crystal; symmetry; system; functional; calculated VBM–CBM gap [eV]
InGa₃Te₂Se₂; P3m1; +1% biaxial strain in the (0001) plane; HSE06@PBE; 0.53
Y₄Ga₃AlN₈ (yttrium gallium aluminum nitride); P4̄; -; PBE0@PBE; 3.67
Ag₂AlGaSe₄ (silver aluminum gallium selenide); I4̄; -; PBE0@PBE; 2.30
Ca₂Cl₃Br; P3m1; -; HSE06@PBE; 6.53